Computed values

Compound; Space group; System; Theory; Remark; Result
monoclinic HfO2; P2_1/c; nitrogen atom occupying an oxygen lattice site next to interstitial copper (N_O–Cu_i), charge 0, on the O site with 4 Hf at 2.14 to 2.25 Å; r2SCAN meta-GGA; -; Bader charge of O (one atom 5.3 Å from the defect's centre) -1.35 e
monoclinic ZrO2; P2_1/c; gallium atom occupying a zirconium lattice site next to a niobium atom occupying a zirconium lattice site (Ga_Zr–Nb_Zr), charge 0, atom: O with 1 Ga at 2.02 Å, 1 Nb at 2.05 Å and 1 Zr at 2.13 Å, 2.0 Å from the defect; r2SCAN meta-GGA; -; "Bader charge of O (ground state) -1.25 e; change in the Bader charge of O (from the perfect crystal) 0.05 e"
bare wurtzite ZnO(10-10); -; "surface O atom (bonded to 2 Zn, and to Cl of the adsorbate; level with the adsorbate-free surface's top heavy atom) beside reacted ClF3 (split into ClF2 (on O and Zn) and F (on Zn)), coverage 0.75 per nm²"; r²SCAN on r²SCAN+rVV10 geometries; other products may be lower; Bader charge of O (ground state) -0.86 e